tetragonal TaMo3Ru10Co2 [I4/mmm, tetragonal] was studied in r²SCAN, where its atomic volume equals 14 Å³/atom.

monoclinic Sn4Ge6S2TeSe7 [Pm, monoclinic] was studied in MACE-MPA-0 (machine-learned potential) (remark: doubtful: it relaxed to a cell whose proportions differ from the given one's by over 8%), where its atomic volume equals 28 Å³/atom.